According to HSE06, substitutional N at the O site in low-density amorphous InGaZnO₄ (ρ = 4.75 g/cm³) (at an O site originally bonded to Ga at 1.82 Å, In at 2.06 Å, In at 2.11 Å, Fermi level at the conduction band minimum, against ½N2 and ½O2) (remark: a learned potential made the glass; not checked against measurements, and a related check on crystals missed; a single hole may be bound too weakly; one site in one model) has a defect formation energy E^f[X^q] for q = 0 of 4.80 eV.